First-principles data

Formula	Case	Theory	Remark	Thermochemical threshold energy at 0 K [eV]
gas-phase dissociative electron attachment e⁻ + TeHMe → TeH + CH3⁻	-	PBE0-D3(BJ)//ωB97X-D3(BJ)	not checked against measurements	2.28
gas-phase dissociative ionization e⁻ + C2HF3 → CF2=CH⁺ + F + 2 e⁻	parent molecule: trifluoroethylene	B2GP-PLYP-D3(BJ)//ωB97X-D3(BJ)	this method's mean absolute error is over its lab check's limit; a ground state's spin is unsure	15.25
gas-phase reaction e + CuF(OH) → OH⁺ + CuF + 2e	-	ωB97M-V//ωB97X-D3(BJ)	not checked against measurements; the double hybrid and the other functionals disagree	15.77
gas-phase dissociative electron attachment e⁻ + ZnMe(CF3) → Zn(CF3)⁻ + CH3	-	ωB97M-V//ωB97X-D3(BJ)	not checked against measurements	1.40
e + MoO2I2 → O + MoOI2+ + 2e (dissociative ionization, gas phase)	-	r2SCAN-D4//ωB97X-D3(BJ)	not checked against measurements	14.72
gas-phase ion-pair formation e⁻ + InMe(NH2)2 → InMe(NH2)⁺ + NH2⁻ + e⁻	-	CCSD(T)//ωB97X-D3(BJ)	not checked against measurements	8.72
the gas-phase dissociative electron attachment e⁻ + PCl2 → PCl⁻ + Cl	-	CCSD(T)//ωB97X-D3(BJ)	not checked against measurements	2.09
gas-phase dissociative ionization e⁻ + GaF3(py) → GaF3⁺ + pyridine + 2 e⁻	py: pyridine	r2SCAN-D4//ωB97X-D3(BJ)	not checked against measurements	15.25
the gas-phase dissociative ionization e⁻ + CoH(CO) → Co(CO)⁺ + H + 2 e⁻	-	ωB97M-V//ωB97X-D3(BJ)	not checked against measurements	9.68
the gas-phase ion-pair formation e⁻ + SnH3Me → SnH2Me⁺ + H⁻ + e⁻	-	B2GP-PLYP-D3(BJ)//ωB97X-D3(BJ)	not checked against measurements	9.71
gas-phase ion-pair formation e⁻ + HfCl2(OMe) → HfCl2⁻ + OCH3⁺ (rearranged) + e⁻	-	ωB97M-V//ωB97X-D3(BJ)	not checked against measurements	11.00
gas-phase ion-pair formation e⁻ + RuCp(CO) → Ru(CO)⁺ + Cp⁻ + e⁻	-	CCSD(T)//ωB97X-D3(BJ)	not checked against measurements; some of this molecule's thresholds have a large triples correction	9.55